| Crystal | Space group | Case | Method | Result |
|---|---|---|---|---|
| Al3As2Sb | P3m1 | - | PET-MAD-S 1.6 (machine-learned potential) | lowest optical phonon at the zone centre (negative if imaginary) 56.12 cm⁻¹; mean lattice thermal conductivity at 300 K 37.44 W/(m K); lattice thermal conductivity across the c axis at 300 K 42.89 W/(m K); lattice thermal conductivity along the c axis at 300 K 26.54 W/(m K); mean lattice thermal conductivity at 300 K with a single isotope of each element 37.92 W/(m K) |
| Ti6Nb2VZn3 | Cmmm, no. 65 | +2.4% isotropic strain within the (001) plane | SOGGA11 | density of states within about 0.4 eV of the Fermi level 1.399 states/eV per atom; energy relative to the unstrained cell 5.893 meV/atom; mean in-plane stress, positive in tension 2.651 GPa |